Calculated properties

formula & symmetry & system & theory & remark & result \\
\hline
an extra Ag atom in amorphous Si4O5N2 & - & charge -1, mean over cells' lowest sites & DFT-r2SCAN & a learned potential made the glass & net Bader charge of Ag 0.25 e; net spin magnetization 0.0 Bohr magnetons \\
HfC & Fm-3m, #225 & Ag substituting for C (Ag$_{C}$) & DFT-r2SCAN & - & Ag Bader charge -0.87 e; magnetic moment on the Ag atom 0 Bohr magnetons; relaxation volume ΔV$_{rel}$ 16.0 Å^3; shortest silver-hafnium distance 2.57 Å; shortest silver-carbon distance 3.28 Å \\